Simulation summary

potassium barium bismuth hydride (K₂BaBiH) (P4/mmm) by r2SCAN+SOC → spin splitting ΔEVB 0.00 meV, k-linear spin-splitting coefficient of the valence band 0.00 eV Å, CB spin splitting 0.00 meV, conduction-band spin-splitting constant α 0.00 eV Å
ZnGa₂TeO₆ (C2/c) by r2SCAN+SOC → spin splitting ΔEVB 0.00 meV, k-linear spin-splitting coefficient of the valence band 0.00 eV Å, CB spin splitting 0.00 meV, conduction-band spin-splitting constant α 0.00 eV Å
Na5NbO5 (C2/c) by r2SCAN+SOC → spin splitting ΔEVB 0.00 meV, k-linear spin-splitting coefficient of the valence band 0.00 eV Å, CB spin splitting 0.00 meV, conduction-band spin-splitting constant α 0.00 eV Å
Sr2InNbO6 (P21/c) by r2SCAN+SOC → spin splitting ΔEVB 0.00 meV, k-linear spin-splitting coefficient of the valence band 0.00 eV Å, CB spin splitting 0.00 meV, conduction-band spin-splitting constant α 0.00 eV Å
ordered Mg₀.₅Zn₀.₅SiO₃ (Pbca) by r2SCAN+SOC → spin splitting ΔEVB 0.00 meV, k-linear spin-splitting coefficient of the valence band 0.00 eV Å, CB spin splitting 0.00 meV, conduction-band spin-splitting constant α 0.00 eV Å
lead magnesium chromium oxide (PbMgCr₂O₈) (P3̄m1) by r2SCAN+SOC → spin splitting ΔEVB 0.00 meV, k-linear spin-splitting coefficient of the valence band 0.00 eV Å, CB spin splitting 0.00 meV, conduction-band spin-splitting constant α 0.00 eV Å
C4H6AgN3 (I-42d) by r2SCAN+SOC → spin splitting ΔEVB 0.00 meV, CB spin splitting 0.00 meV
Ag₄P₂S₇ (C2/c) by r2SCAN+SOC → spin splitting ΔEVB 0.00 meV, k-linear spin-splitting coefficient of the valence band 0.00 eV Å, CB spin splitting 0.00 meV, conduction-band spin-splitting constant α 0.00 eV Å
Li2AgBi3Se6 (C2/m) by r2SCAN+SOC → spin splitting ΔEVB 0.00 meV, k-linear spin-splitting coefficient of the valence band 0.00 eV Å, CB spin splitting 0.00 meV, conduction-band spin-splitting constant α 0.00 eV Å
Sr2Sn(OH)8 (P21/c) by r2SCAN+SOC → spin splitting ΔEVB 0.00 meV, k-linear spin-splitting coefficient of the valence band 0.00 eV Å, CB spin splitting 0.00 meV, conduction-band spin-splitting constant α 0.00 eV Å
y-Y₂Si₂O₇ by r2SCAN+SOC → spin splitting ΔEVB 0.00 meV, k-linear spin-splitting coefficient of the valence band 0.00 eV Å, CB spin splitting 0.00 meV, conduction-band spin-splitting constant α 0.00 eV Å
Sr₃(PO₄)₂ (Cmce) by r2SCAN+SOC → spin splitting ΔEVB 0.00 meV, k-linear spin-splitting coefficient of the valence band 0.00 eV Å, CB spin splitting 0.00 meV, conduction-band spin-splitting constant α 0.00 eV Å
KAl(SeO₄)₂ (P3̄) by r2SCAN+SOC → spin splitting ΔEVB 0.00 meV, k-linear spin-splitting coefficient of the valence band 0.00 eV Å, CB spin splitting 0.00 meV, conduction-band spin-splitting constant α 0.00 eV Å
thallium scandium fluoride (TlScF₄) (C2/c) by r2SCAN+SOC → spin splitting ΔEVB 0.00 meV, k-linear spin-splitting coefficient of the valence band 0.00 eV Å, CB spin splitting 0.00 meV, conduction-band spin-splitting constant α 0.00 eV Å
LaPd2F11 (I4/mcm) by r2SCAN+SOC → spin splitting ΔEVB 0.00 meV, k-linear spin-splitting coefficient of the valence band 0.00 eV Å, CB spin splitting 0.00 meV, conduction-band spin-splitting constant α 0.00 eV Å
C₉H₆O₇Sr (P1̄) by r2SCAN+SOC → spin splitting ΔEVB 0.00 meV, k-linear spin-splitting coefficient of the valence band 0.00 eV Å, CB spin splitting 0.00 meV, conduction-band spin-splitting constant α 0.00 eV Å
stishovite (SiO₂) by r2SCAN+SOC → spin splitting ΔEVB 0.00 meV, k-linear spin-splitting coefficient of the valence band 0.00 eV Å, CB spin splitting 0.00 meV, conduction-band spin-splitting constant α 0.00 eV Å
C10H8N6 (P21/c) by r2SCAN+SOC → spin splitting ΔEVB 0.00 meV, k-linear spin-splitting coefficient of the valence band 0.00 eV Å, CB spin splitting 0.00 meV, conduction-band spin-splitting constant α 0.00 eV Å
Cs₂Na(NH₂)₃ (P4₂/m) by r2SCAN+SOC → spin splitting ΔEVB 0.00 meV, k-linear spin-splitting coefficient of the valence band 0.00 eV Å, CB spin splitting 0.00 meV, conduction-band spin-splitting constant α 0.00 eV Å
C₁₂H₂₄S₄ (P2₁) by r2SCAN+SOC → spin splitting ΔEVB 1 meV, CB spin splitting 0.00 meV
cesium lithium vanadium sulfide (Cs₂LiVS₄) (Fddd) by r2SCAN+SOC → spin splitting ΔEVB 0.00 meV, k-linear spin-splitting coefficient of the valence band 0.00 eV Å, CB spin splitting 0.00 meV, conduction-band spin-splitting constant α 0.00 eV Å
KIF₄ (I4/mcm) by r2SCAN+SOC → spin splitting ΔEVB 0.00 meV, k-linear spin-splitting coefficient of the valence band 0.00 eV Å, CB spin splitting 0.00 meV, conduction-band spin-splitting constant α 0.00 eV Å
cubic Pb₂ScTaO₆ by r2SCAN+SOC → spin splitting ΔEVB 0.00 meV, k-linear spin-splitting coefficient of the valence band 0.00 eV Å, CB spin splitting 0.00 meV, conduction-band spin-splitting constant α 0.00 eV Å
lead zirconium oxide (PbZr₃O₈) (I4̄2m) by r2SCAN+SOC → spin splitting ΔEVB 0.00 meV, CB spin splitting 0.00 meV
SrTaO₂N (Cc) by r2SCAN+SOC → spin splitting ΔEVB 3 meV, CB spin splitting 10 meV, conduction-band spin-splitting constant α 0.21 eV Å
BaTiGe₂O₇ (C2) by r2SCAN+SOC → spin splitting ΔEVB 2 meV, k-linear spin-splitting coefficient of the valence band 0.05 eV Å, CB spin splitting 0.00 meV
Bi14CrO24 (P1) by r2SCAN+SOC → spin splitting ΔEVB 51 meV, CB spin splitting 30 meV, conduction-band spin-splitting constant α 0.12 eV Å
Ag₂P₂O₅F₂ (C2/c) by r2SCAN+SOC → spin splitting ΔEVB 0.00 meV, k-linear spin-splitting coefficient of the valence band 0.00 eV Å, CB spin splitting 0.00 meV, conduction-band spin-splitting constant α 0.00 eV Å
C₂₄H₃₇AuCl₄O₁₀ (P1̄) by r2SCAN+SOC → spin splitting ΔEVB 0.00 meV, k-linear spin-splitting coefficient of the valence band 0.00 eV Å, CB spin splitting 0.00 meV, conduction-band spin-splitting constant α 0.00 eV Å
KRaYB6O12 (R3) by r2SCAN+SOC → spin splitting ΔEVB 28 meV, CB spin splitting 1 meV, conduction-band spin-splitting constant α 0.06 eV Å
Mg₂AtBr₃ (P3̄m1) by r2SCAN+SOC → spin splitting ΔEVB 0.00 meV, k-linear spin-splitting coefficient of the valence band 0.00 eV Å, CB spin splitting 0.00 meV, conduction-band spin-splitting constant α 0.00 eV Å
InNbOCl₄ (C2) by r2SCAN+SOC → spin splitting ΔEVB 0.00 meV, CB spin splitting 2 meV